Compound	Symmetry	Method	Lowest optical phonon frequency at Γ (imaginary shown as negative) [cm⁻¹]
Cd-Co-Ni-Pb compound CdCoNiPb	F4̄3m	HSE06 hybrid DFT	107.0